DFT results

* BaAg4Al in P-6m2: r2SCAN meta-GGA mass per unit volume 7.34 g cm⁻³, signed distance to the hull of all other phases (positive above) 64 meV/atom, cohesive energy (E_coh) 3.02 eV atom⁻¹, D(E_F) 0.48 per eV per atom